Simulation summary

K2S3 (space group Cmc2_1) / DFT (r2SCAN) / density: 2.12 g cm⁻³ / ΔE vs. competing phases: -24 meV per atom / cohesive energy of the solid: 3.07 eV atom⁻¹ [measured: density 2.102 g/cm³]
Rb2PO3F (space group Pnma) / DFT (r2SCAN) / density: 3.52 g cm⁻³ / ΔE vs. competing phases: -32 meV per atom / cohesive energy of the solid: 4.64 eV atom⁻¹
Cu2AlS3 (space group Cc) / DFT (r2SCAN) / density: 3.83 g cm⁻³ / ΔE vs. competing phases: 3 meV per atom / cohesive energy of the solid: 4.12 eV atom⁻¹ / DOS(E_F): 0.56 per eV per atom
Zr2TcIr (space group Fm-3m) / DFT (r2SCAN) / density: 11.14 g cm⁻³ / ΔE vs. competing phases: -65 meV per atom / cohesive energy of the solid: 6.97 eV atom⁻¹ / DOS(E_F): 0.22 per eV per atom
Pd4CuHg3 (space group P4/mmm) / DFT (r2SCAN) / density: 13.81 g cm⁻³ / ΔE vs. competing phases: -3 meV per atom / cohesive energy of the solid: 2.91 eV atom⁻¹ / DOS(E_F): 0.25 per eV per atom
Y2P4O13 (space group C222_1) / DFT (r2SCAN) / density: 3.23 g cm⁻³ / ΔE vs. competing phases: 7 meV per atom / cohesive energy of the solid: 6.00 eV atom⁻¹
LiVSiO4 (space group Cmcm) / r2SCAN+U+rVV10 / density: 3.69 g cm⁻³ / ΔE vs. competing phases: 6 meV per atom
Li6Ti2O7 (space group C2/c) / DFT (r2SCAN) / density: 3.07 g cm⁻³ / ΔE vs. competing phases: -1 meV per atom / cohesive energy of the solid: 5.28 eV atom⁻¹
Ag3Ga(PO4)2 (space group C2/m) / DFT (r2SCAN) / density: 5.86 g cm⁻³ / ΔE vs. competing phases: 14 meV per atom / cohesive energy of the solid: 4.61 eV atom⁻¹
Sc4AsTe3 (space group I4/mmm) / r2SCAN+rVV10 / density: 5.49 g cm⁻³ / ΔE vs. competing phases: 87 meV per atom / cohesive energy of the solid: 4.81 eV atom⁻¹ / DOS(E_F): 0.48 per eV per atom
trirutile-type Li2MoF6 / r2SCAN+U / density: 3.74 g cm⁻³ / ΔE vs. competing phases: -41 meV per atom
Hg2Cd2ZnTe5 (space group I-4m2) / r2SCAN+rVV10 / density: 6.63 g cm⁻³ / ΔE vs. competing phases: 11 meV per atom / cohesive energy of the solid: 2.20 eV atom⁻¹
HfMn2 (space group P6_3/mmc) / DFT (r2SCAN) / density: 10.08 g cm⁻³ / ΔE vs. competing phases: -76 meV per atom / cohesive energy of the solid: 4.46 eV atom⁻¹ / DOS(E_F): 0.49 per eV per atom
Fe5Pd7 (space group P4/mmm) / DFT (r2SCAN) / density: 10.17 g cm⁻³ / ΔE vs. competing phases: 10 meV per atom / cohesive energy of the solid: 4.47 eV atom⁻¹ / DOS(E_F): 0.62 per eV per atom
Ca2Pt6Si3 (space group P-62m) / DFT (r2SCAN) / density: 11.48 g cm⁻³ / ΔE vs. competing phases: 71 meV per atom / cohesive energy of the solid: 5.69 eV atom⁻¹ / DOS(E_F): 0.33 per eV per atom
Sc2OSe2 (space group C2/m) / DFT (r2SCAN) / density: 4.32 g cm⁻³ / ΔE vs. competing phases: 44 meV per atom / cohesive energy of the solid: 5.75 eV atom⁻¹
Pd3Si (space group Pm-3m) / DFT (r2SCAN) / density: 10.18 g cm⁻³ / ΔE vs. competing phases: 221 meV per atom / cohesive energy of the solid: 4.63 eV atom⁻¹ / DOS(E_F): 0.25 per eV per atom [measured: Pd3Si (Fe3C type, Pnma): density 10.12 g/cm³]
Cu2ZnSiS4 (space group Pc) / DFT (r2SCAN) / density: 4.04 g cm⁻³ / ΔE vs. competing phases: -17 meV per atom / cohesive energy of the solid: 3.90 eV atom⁻¹ [measured: Cu2ZnSiS4 (wurtz-stannite, Pmn21): density 3.968 g/cm³ (300 K, X-ray)]
Y2FeAl3 (space group R-3m) / DFT (r2SCAN) / density: 4.48 g cm⁻³ / ΔE vs. competing phases: 23 meV per atom / cohesive energy of the solid: 4.38 eV atom⁻¹ / DOS(E_F): 0.65 per eV per atom
half-Heusler ThNiSn / r2SCAN+rVV10 / density: 9.74 g cm⁻³ / ΔE vs. competing phases: -93 meV per atom / cohesive energy of the solid: 5.64 eV atom⁻¹
cubic ZrOS / DFT (r2SCAN) / density: 4.94 g cm⁻³ / ΔE vs. competing phases: -30 meV per atom / cohesive energy of the solid: 6.63 eV atom⁻¹ [measured: density 4.87 g/cm³ (cubic)]
BaGeN2 (space group Cmce) / DFT (r2SCAN) / density: 5.96 g cm⁻³ / ΔE vs. competing phases: -85 meV per atom / cohesive energy of the solid: 4.56 eV atom⁻¹
orthorhombic La2Ti2O7 (space group Cmc2_1) / DFT (r2SCAN) / density: 5.78 g cm⁻³ / ΔE vs. competing phases: 7 meV per atom / cohesive energy of the solid: 7.00 eV atom⁻¹ [measured: La2Ti2O7 (P21): density 5.6 g/cm³]
orthorhombic HoNiO3 / DFT (r2SCAN) / density: 8.71 g cm⁻³ / ΔE vs. competing phases: -60 meV per atom / DOS(E_F): 0.12 per eV per atom